Compound; System; Theory; Remark; a_iso(¹¹⁵In) [MHz]; Weakest principal hyperfine coupling to the indium-115 nucleus [MHz]; ¹¹⁵In A-tensor principal value (middle by absolute value) [MHz]; Principal ¹¹⁵In hyperfine coupling constant of greatest magnitude [MHz]
a-InGaZnO4 at a low density of 4.75 g/cm³; "In atom (neighbours O at 2.04 and 2.05 Å; nearest metal Zn at 3.19 Å; 2.96 Å from the defect) with the most spin in its sphere at an O vacancy holding one H (charge 0; as H on metal; the missing O was bonded to 2 In and 1 Ga; nearest metals Ga at 1.8 Å, In at 2.0 Å, In at 3.0 Å, Zn at 3.1 Å and In at 3.8 Å)"; r²SCAN; "not checked against measurements; a learned potential made the glass; this method's Ga and In couplings were 30 to 70% too small in two measured radicals; the isotropic part lacks core polarization; this form is never the stable one in HSE06"; 6465; 6347; 6368; 6678